First-principles data

Co3Si2 (space group R-3m) by v2-sregTM -> total magnetic moment per atom 0.2 μ_B/atom
KNp2Te6 (space group Immm), under biaxial strain of +1% in the (001) plane by r²SCAN+SOC (remark: doubtful: the k-mesh, or the interpolation on it, may be too coarse) -> total magnetic moment per atom 0.7 μ_B/atom
Ni5Si (space group Cmmm), under biaxial strain of +1.6% in the (001) plane by OFR2 -> total magnetic moment per atom 0.2 μ_B/atom
B2 RhFe, constrained to the RhGa lattice by DFT (PBEsol) -> total magnetic moment per atom 2.1 μ_B/atom; vs experiment: unstrained RhFe (CsCl-type, Pm-3m): saturation moment per atom = 1.85 μB (polycrystal, 52.0 at.% Rh; high-temperature ferromagnetic phase, extrapolated to 0 K, magnetization)